Simulation summary

Crystal  System  Theory  Remark  BE(O 1s) relative to E_vac of the surface prior to adsorption (single-line experimental calibration) [eV]  O 1s core-level shift with respect to the substrate line [eV]
hydroxylated (0001) surface of wurtzite ZnO with 5.6 bridging OH groups per nm²  surface O atom (bonded to H and 2 Zn; accepting an H bond from O; 0.2 Å above the adsorbate-free surface's top heavy atom) beside intact adsorbed SiF4, adsorbate coverage of 0.92 per nm²  HSE06 ΔSCF on r²SCAN+rVV10 geometries  its lab check passed, but had no case like this; the slab has an unscreened polarization field; the slab's own field lowers the top's lines by roughly 0.2 eV against the substrate's; a bond of the surface opens  534.59  1.48